tungsten ditelluride, two-dimensional crystal, two layers, parallel, Te over a hollow / TPSS (remark: doubtful) / conduction band minimum below the vacuum level 3.64 eV
indium monotelluride, two-dimensional crystal, two layers, turned 180°, Te over In / PBE+D3(BJ) / unit-cell parameter a 4.304 angstrom / mean nearest-neighbour distance 2.824 angstrom / thickness excluding van der Waals radii 14.42 angstrom / vertical separation of the two layer centers 8.803 angstrom
PtSSe, two-dimensional crystal, two layers, parallel, S over S / hybrid DFT (HSE06) (remark: doubtful) / ionisation energy 5.06 eV
monoclinic PtPdGeSi [Pm], 1 + 1 superlattice / DFT-PBE / density of electronic states g(E) within roughly 0.4 eV on either side of the Fermi level 0.275 states/eV per atom